| compound | symmetry | theory | result |
|---|---|---|---|
| CdPt(PO<sub>4</sub>)<sub>2</sub> | C2/m, monoclinic | r²SCAN | shortest P–O distance 1.50 Å; shortest Pt–O distance 1.98 Å; shortest Cd–O distance 2.20 Å |
| C<sub>40</sub>H<sub>24</sub>N<sub>2</sub>Ni<sub>2</sub>O<sub>10</sub> | P-1, triclinic | r²SCAN+rVV10 | shortest H–C distance 1.08 Å; shortest C–O distance 1.22 Å; shortest N–C distance 1.34 Å; closest C–C contact distance 1.38 Å; shortest Ni–O distance 2.00 Å |
| La<sub>3</sub>RuI<sub>3</sub> | P2<sub>1</sub>/m, monoclinic | r²SCAN+rVV10 | shortest La–Ru distance 2.47 Å; shortest La–I distance 3.25 Å |
| CaNiSb<sub>2</sub> | P4/nmm, tetragonal | r²SCAN | shortest Ni–Sb distance 2.52 Å; closest Sb–Sb contact distance 3.07 Å; shortest Ca–Ni distance 3.28 Å |
| V<sub>2</sub>Se<sub>3</sub> | C2/c, monoclinic | r²SCAN | shortest V–Se distance 2.49 Å |
| CaIrInSn | Amm2, orthorhombic | r²SCAN | shortest Ir–Sn distance 2.71 Å; shortest Ir–In distance 2.77 Å; shortest Ca–Ir distance 2.97 Å |
| K<sub>2</sub>NbCl<sub>4</sub>F<sub>2</sub> | C2/m, monoclinic | r²SCAN+rVV10 | shortest Nb–F distance 1.91 Å; shortest Nb–Cl distance 2.45 Å; shortest K–F distance 2.95 Å |
| TlCd<sub>3</sub>O<sub>4</sub> | Pmn2<sub>1</sub>, orthorhombic | r²SCAN | shortest Cd–O distance 2.21 Å; shortest Tl–O distance 2.25 Å |